{"compound": "KFeS₂", "space_group": "C2/c", "method": "r2SCAN", "net magnetic moment [μB/atom]": 0.00}